Computed values

Within GFN1-xTB (tight binding), ordered GaP0.2As0.8 in I-4m2, tetragonal (under biaxial strain of -0.8% in the (001) plane) is found to have an E_strained − E_unstrained of 0.893 meV atom⁻¹ and a ⟨σ∥⟩ (tension positive) of -0.714 GPa.
Within r2SCAN meta-GGA, coesite (SiO2) in C2/c (-1% biaxial strain in the (010) plane) is found to have an E_strained − E_unstrained of 1.796 meV atom⁻¹ and a ⟨σ∥⟩ (tension positive) of -2.519 GPa.
Within r2SCAN meta-GGA, potassium lanthanum sulfide in R-3m, rhombohedral (under uniaxial strain of -3% in the [1-100] direction) is found to have an E_strained − E_unstrained of 5.769 meV atom⁻¹ and a uniaxial stress (tension positive) of -2.062 GPa.
InGa3Te3S in P3m1 (-2% biaxial strain in the (0001) plane) was studied in PET-OMAD-S+D3(BJ) (machine-learned potential), where its E_strained − E_unstrained equals 6.621 meV atom⁻¹ and its ⟨σ∥⟩ (tension positive) equals -2.029 GPa.
spinel cadmium indate in Fd-3m, cubic (under uniaxial strain of -1% in the [001] direction) was studied in PET-OMat-S (machine-learned potential), where its E_strained − E_unstrained equals 0.390 meV atom⁻¹ and its uniaxial stress (tension positive) equals -0.827 GPa.
Within DFT (PBEsol), cubic double perovskite strontium aluminum tantalate (under uniaxial strain of +1.2% in the [001] direction) is found to have an E_strained − E_unstrained of 1.239 meV atom⁻¹ and a uniaxial stress (tension positive) of 2.941 GPa.
Within SCAN+rVV10, ordered Hf0.5Ti0.5S2 in P-3m1, trigonal ((0001) plane strained biaxially by +3.6%, remaining dimensions unchanged) is found to have an E_strained − E_unstrained of 27.59 meV atom⁻¹ and a ⟨σ∥⟩ (tension positive) of 5.842 GPa.
wurtzite boron arsenide ((10-10) plane strained biaxially by +1%, remaining dimensions unchanged) was studied in PET-OMat-S (machine-learned potential), where its E_strained − E_unstrained equals 2.903 meV atom⁻¹ and its ⟨σ∥⟩ (tension positive) equals 3.243 GPa.
Cs3PS3 in R3m, rhombohedral (under uniaxial strain of +1.5% in the [1-100] direction) was studied in TM, where its E_strained − E_unstrained equals 0.429 meV atom⁻¹ and its uniaxial stress (tension positive) equals 0.302 GPa.
InSc2N3 in P-3m1, trigonal ((0001) plane strained biaxially by -3.6%, remaining dimensions unchanged) was studied in LAK, where its E_strained − E_unstrained equals 55.31 meV atom⁻¹ and its ⟨σ∥⟩ (tension positive) equals -21.63 GPa.
Within PET-MAD-S 1.6 (machine-learned potential), InZnScLu in I4/mmm, tetragonal (under biaxial strain of +3% in the (110) plane) is found to have an E_strained − E_unstrained of 10.58 meV atom⁻¹ and a ⟨σ∥⟩ (tension positive) of 2.603 GPa.
zirconium disulfide in R-3m, rhombohedral ((0001) plane strained biaxially by +3%, remaining dimensions unchanged) was studied in vdW-DF2, where its E_strained − E_unstrained equals 19.64 meV atom⁻¹ and its ⟨σ∥⟩ (tension positive) equals 3.881 GPa.
CoLaPoO6 in P312, trigonal (under biaxial strain of +1.5% in the (0001) plane) was studied in PET-MAD-S 1.6 (machine-learned potential), where its E_strained − E_unstrained equals 5.078 meV atom⁻¹ and its ⟨σ∥⟩ (tension positive) equals 3.994 GPa.
ilmenite-type cadmium metastannate (under uniaxial strain of -0.75% in the [11-20] direction) was studied in MACE-MPA-0 (machine-learned potential), where its E_strained − E_unstrained equals 0.370 meV atom⁻¹ and its uniaxial stress (tension positive) equals -1.157 GPa.
ordered In0.6Ga0.4P0.8As0.2 in Imm2, orthorhombic ((001) plane strained biaxially by -1.5%, remaining dimensions unchanged) was studied in r2SCAN meta-GGA, where its E_strained − E_unstrained equals 5.600 meV atom⁻¹ and its ⟨σ∥⟩ (tension positive) equals -2.581 GPa.
ordered Hg0.375Zn0.625S0.625Se0.375 in P3m1, trigonal (under biaxial strain of +1.2% in the (0001) plane) was studied in PET-OMAD-S (machine-learned potential), where its E_strained − E_unstrained equals 2.128 meV atom⁻¹ and its ⟨σ∥⟩ (tension positive) equals 1.250 GPa.